the reaction Mo(CO)2* → Mo(CO)* + CO* on Mo(110) precovered with 11.6 C per nm² (1.12 nm² cell) was studied in harmonic transition-state theory on RPBE//rev-vdW-DF2 (remark: the surface itself rearranges; the layer rearranges into a lower form than its reference; the layer has a lower arrangement that the search missed; counts from the reactant's rearranged layer; the search may have missed a lower arrangement of the layer; may include a further rebuilding of the surface), where its base-10 logarithm of the forward reaction rate constant in s⁻¹ at 200 °C equals -0.8, its base-10 logarithm of the forward reaction rate constant in s⁻¹ at 300 °C equals 1.6, its base-10 logarithm of the forward reaction rate constant in s⁻¹ at 400 °C equals 3.3 and its log10 of the reverse rate coefficient in s⁻¹ per surface site at 300 °C, for unit coverages of the reacting species equals 3.0.